DFT results

TlFe3(SO4)2(OH)6 [R-3m] by r2SCAN+U => modulus of rigidity 35.4 GPa, Young modulus 86.0 GPa, Poisson coefficient 0.21, volumetric mass density 4.00 g/cc, bulk modulus 44.7 GPa, universal elastic anisotropy index 0.83
Nb6Mo3Ru [P21/m] by r²SCAN => V_zz(Ru) -1.13 ×10²¹ V/m², Ru-site field-gradient asymmetry parameter 0.50, absolute value of eQV_zz/h at the ruthenium nucleus 12.6 MHz, maximum ruthenium nuclear quadrupole resonance (NQR) frequency 3.62 MHz
CeP6N12H4 [Fmm2] by r²SCAN => shortest N–H bond length 1.02 Å, shortest P–N bond length 1.59 Å, shortest Ce–N bond length 2.62 Å
iron rhodium silicide Fe2Rh3Si [Cmmm] by r²SCAN => ⟨q_Bader⟩(Fe) 0.68 e, ⟨q_Bader⟩(Rh) -0.73 e, ⟨q_Bader⟩(Si) 0.84 e
intermetallic LaMg4 [I4/m] by r²SCAN => number of electrons in occupied 5d states per La atom 3.4, occupied La 5d band center relative to the Fermi level -1.38 eV, number of electrons in occupied 4f states per La atom 0.1, occupied La 4f band center relative to the Fermi level -0.82 eV
Rh3P2 [P-4m2] by r²SCAN => ε_2^inter(0.5 eV) 50, ε_2^inter(0.75 eV) 36, ε_2^inter(1 eV) 22, ε_2^inter(1.25 eV) 15, ε_2^inter(1.5 eV) 14, ε_2^inter(2 eV) 19
KRuHCl6 [P-1] by r2SCAN+rVV10 => effective mass of electrons 6.20 m0
intermetallic Y2HfFe9 [R-3m] by r²SCAN => D(E_F) 0.60 per eV per atom